1. Hf2IrN2 (I4/mmm, no. 139): r2SCAN meta-GGA net magnetization 0.0 Bohr magnetons per atom
2. In26RhN27 (F-43m, no. 216): r²SCANh net magnetization 0.0 Bohr magnetons per atom
3. KSrVO4 (P212121, no. 19): G0W0 with spin-orbit coupling calculated band gap 6.6 eV
4. Ag18Bi5PtSe18 (P1, no. 1): r²SCAN+rVV10 ΔEf -0.2 eV atom⁻¹
5. Nb4O5 (P42/nmc, no. 137), Fe interstitial defect (Fe_i): r2SCAN meta-GGA (remark: may include the filling of a band) binding energy (BE) of one additional Fe atom -3.70 eV
6. high-temperature BaGeO3, Ag interstitial defect (Ag_i): the study of a defect (r²SCAN, against HSE06's band edges) defect formation energy for a midgap Fermi level, minimized over the allowed atomic chemical potentials 1.49 eV, interstitial formation energy at mid-gap (elemental reference) 1.49 eV
7. HgC4N2H14Cl4 (P21/c): r²SCAN+D4 ρ_calc 2.64 g/cc, E_compound − E_competing phases 46 meV atom⁻¹
8. Kurrol's salt (NaPO3) (P21/c, no. 14): r²SCAN+rVV10 shear elastic modulus 25 GPa, elastic modulus 62 GPa
9. Mn7Ge (I4mm, no. 107): r2SCAN meta-GGA mean atomic volume 14 Å³ per atom
10. 6H-SrIrO3: r2SCAN meta-GGA mean atomic volume 13 Å³ per atom
11. Mg(SH)I (Pmn21, no. 31), ISPIN = 1: r²SCAN+rVV10 ρ_calc 3.53 g/cc, cohesive energy 3.10 eV atom⁻¹
12. Lu3Al5O12 garnet, neutral vacant O site (Vac_O), O-rich growth conditions: r2SCAN meta-GGA formation energy 6.9 eV
13. Hf8Ti15OsO48 (P1, no. 1): r2SCAN meta-GGA mean atomic volume 12 Å³ per atom
14. Nb16O (P4/mmm, no. 123), ISPIN = 1: r2SCAN meta-GGA ΔEf -0.2 eV atom⁻¹
15. CuAu-ordered InGaP2 (P-4m2), (112) surface: r2SCAN meta-GGA surface energy σ 0.8 J/m2
16. Ta2Nb(11-20) surface (P-3m1, no. 164): the study of adsorption in HSE06+D4 (starting from r²SCAN's structures) ΔE_ads of O (HSE06-D4) -2.76 eV